compound	symmetry	theory	remark	alloy formation enthalpy from the P312 parent compounds Li2TeF6 and Na2TeF6 [meV atom⁻¹]
NaLiTeF6	P312, no. 149	DFT-r2SCAN	doubtful: the cell and its end members may not have kept one structure	28.05